1. reduced-density amorphous InGaZnO4 (ρ = 4.75 g cm⁻³), O atom (neighbours Zn at 1.91 Å (which has 4 O), Zn at 1.96 Å (4 O), In at 2.09 Å (5 O)), defect-free, quenched sample 2, 1 eV broadening, energy scale calibrated to ZnO's measured peak: r²SCAN with a full core hole (remark: such values missed their lab check; a learned potential made the glass) photon energy at which the O K-edge absorption cross section first reaches 0.25 Mb 531.31 eV, centroid energy of the O K-edge absorption spectrum between 528 and 548 eV 538.40 eV, energy of the 1st of 4 peaks in the oxygen K-edge X-ray absorption spectrum 534.6 eV, photon energy of O K-edge absorption peak 2 of 4 537.3 eV, oxygen K-edge NEXAFS peak position (3rd peak out of 4) 540.3 eV, O K-edge XAS peak position (4th of 4 peaks) 542.3 eV
2. amorphous In-Ga-Zn oxide (In:Ga:Zn = 4:1:1), O atom (neighbours In at 2.02 Å (which has 5 O), In at 2.06 Å (6 O), In at 2.20 Å (6 O)), defect-free, quenched sample 1, 1 eV broadening, energy scale calibrated to ZnO's measured peak: LAK with a full core hole on r²SCAN geometries (remark: such values missed their lab check; a learned potential made the glass) photon energy at which the O K-edge absorption cross section first reaches 0.25 Mb 530.93 eV, centroid energy of the O K-edge absorption spectrum between 528 and 548 eV 538.32 eV, energy of the 1st of 2 peaks in the oxygen K-edge X-ray absorption spectrum 532.8 eV, photon energy of O K-edge absorption peak 2 of 2 540.0 eV
3. amorphous indium gallium zinc oxide with an atomic ratio of In:Ga:Zn = 1:1:4, O atom (neighbours Zn at 1.96 Å (which has 4 O), Zn at 1.97 Å (4 O), Zn at 2.01 Å (4 O), In at 2.22 Å (6 O)), defect-free, quenched sample 1, 1 eV broadening, energy scale calibrated to ZnO's measured peak: r²SCAN with a full core hole (remark: such values missed their lab check; a learned potential made the glass) photon energy at which the O K-edge absorption cross section first reaches 0.25 Mb 531.72 eV, centroid energy of the O K-edge absorption spectrum between 528 and 548 eV 538.67 eV, energy of the 1st of 4 peaks in the oxygen K-edge X-ray absorption spectrum 533.1 eV, photon energy of O K-edge absorption peak 2 of 4 536.1 eV, oxygen K-edge NEXAFS peak position (3rd peak out of 4) 539.4 eV, O K-edge XAS peak position (4th of 4 peaks) 546.8 eV